Calculated properties

As1 Ga1 Ni5 (P4/mmm) was studied in PBEsol, where its λ × mean-squared phonon energy equals 31 meV² and its Allen–Dynes logarithmic average frequency equals 16.7 meV.

KMnP (P4/nmm) was studied in HSE06, where its computed min. direct gap equals 2.13 eV.

osarsite (OsAsS) was studied in HSE06, where its computed energy band gap equals 1.91 eV. As measured, OsAsS (P21/c) has an optical gap of 1.3 eV (298 K, approximate, diffuse reflectance).

Ca1 F2 (Pnma) was studied in r2SCAN, where its density equals 3.52 g/cc, its energy relative to the most stable decomposition products equals 35 meV per atom and its E_coh equals 5.49 eV per atom. In experiments on Ca1 F2 (Fm-3m), the cohesive energy is 1548 kJ/mol (298 K, enthalpy of atomization at 25 C). In experiments on Ca1 F2 (cubic, Fm-3m), the density is 3.18 g/cm³ (293 K).

Cl1 Tl1 (Fm-3m) was studied in r2SCAN, where its m_e* equals 0.37 m_e. When Cl1 Tl1 (Pm-3m) is measured, the electron mass is 0.56 m_e (polaron mass, low temperature, cyclotron resonance).

Bi1 La1 O2 Y1 (C2/m) was studied in r²SCAN+rVV10, where its ΔH_f equals -2.98 eV per atom.

Within r2SCAN, Tl2P2S6 (Immm) is found to have a high-frequency dielectric constant of 5.83.

Sillén-type BaBiO2Br was studied in r²SCAN+rVV10, where its magnetic moment equals 0.00 Bohr magnetons per atom.

Within scattering in proportion to the density of states in PBEsol with spin-orbit coupling, Al1 Ge1 Tb1 Te1 (P3m1) (temperature: 300) is found to have a thermoelectric power of the undoped compound at 300 K, with relaxation time inversely proportional to the density of states of 38 uV/K.

As2 Ra1 Sr1 (P-62m) (temperature: 300) was studied in Boltzmann equation in r²SCAN+rVV10, where its r²SCAN+rVV10 κ_l,avg at T = 300 K equals 1.79 W/(m K).

Pd5 Sr1 (P6/mmm) was studied in PBEsol, where its computed energy band gap equals 0.00 eV.

Cs1 F1 O3 W1 (Pmn2_1) was studied in r2SCAN, where its density equals 6.34 g/cc and its E_coh equals 5.60 eV per atom.

V2S5 (C2/m) was studied in PBEsol, where its density equals 3.52 g/cc and its total density of states (TDOS) at E_F equals 0.56 per eV per atom. In experiments on V2S5 (phase not stated), the density is 3 g/cm³ (specific gravity).

Within r2SCAN, Zr4Ru3Os (I4/mmm) is found to have a ΔH_f of -0.70 eV per atom.

F5 H3 Sr1 (P1) was studied in r2SCAN, where its magnetic moment equals 0.00 Bohr magnetons per atom.

Within r2SCAN, Ba1 Li4 Sb2 (R-3m) is found to have a cell volume per atom of 24.9 Å3/atom.